Computed values

CaYNi in Cmcm, no. 63, partner: Ru(0001), face: (1 0 0) by a learned potential, on a structure that it relaxed and DFT didn't -> work of adhesion to Ru(0001) by a learned potential, on a structure that it relaxed and DFT didn't 2.74 J/m², wetting ratio with Ru(0001) by a learned potential, on a structure that it relaxed and DFT didn't 0.42, energy of the interface with Ru(0001) by a learned potential, on a structure that it relaxed and DFT didn't 1.55 J/m²